DFT results

formula; system; functional; remark; electron affinity [eV]
GeGaSbTe4; sheet, biaxially strained in plane by +1.2%; RPBE+SOC; doubtful; 4.85
ordered HfNI0.5Br0.5; sheet; DFT-PBEsol; doubtful; 4.28
Sn2GeSe6; sheet; DFT-PBE; -; 5.63
ordered In0.5Ga0.5S; sheet; DFT (LDA); doubtful; 4.15
WS2; sheet; DFT-PBEsol; -; 3.80
FeInO2Cl2; sheet; revPBE; doubtful; 6.41
GaSe; sheet; DFT-PBEsol; -; 3.75
ZrSSe; sheet, -1.6% biaxial strain in its plane; HSE06@PBE; -; 4.77
ordered W0.5Mo0.5S2; sheet; DFT (r2SCAN); -; 4.22
CdCl2; sheet, biaxially strained in plane by +1%; DFT-PBEsol; -; 3.99
As2S3; sheet, in-plane uniaxial ε = +2%, ⊥ shortest lattice translation, other dimensions kept constant; SCAN; -; 3.83
W2MoS3Se3; sheet; DFT-PBE; doubtful; 3.55